Computed values

Within r2SCAN, CdHgSSe [Ima2] (remark: doubtful: the gap is so narrow that the bands may be inverted) is found to have an electron band mass of 0.04 m0. Within LAK, TiMoSiC3 [P3m1, trigonal] is found to have a formation energy of 0.08 eV atom⁻¹. Within r2SCAN, BaOsGeO6 [P312] (+1.2% shear strain between [1-100] and [11-20]) is found to have a calculated band-gap energy of 0.20 eV. Within PET-MAD-S 1.6 (machine-learned potential), Ba4AsS3 [Pm-3m, cubic] is found to have a Voigt–Reuss–Hill shear modulus of 24.77 GPa, a Young's modulus (Voigt–Reuss–Hill average) of 61.59 GPa, an elastic constant C11 of 81.47 GPa, an elastic constant C12 of 19.24 GPa, an elastic constant C44 of 21.25 GPa and a Poisson's ratio (Voigt–Reuss–Hill average) of 0.243.